Formula & System & Method & Combined contribution of all hafnium atoms to the net spin magnetisation [electrons] & Combined contribution of all oxygen atoms to the net spin magnetisation [electrons] & Combined contribution of all technetium atoms to the net spin magnetisation [electrons] \\
\hline
monoclinic hafnia & substitutional Tc on the Hf site, defect charge +2, electron spin 1/2, point symmetry ~C1 & HSE06 & 0.01 & 0.17 & 0.82 \\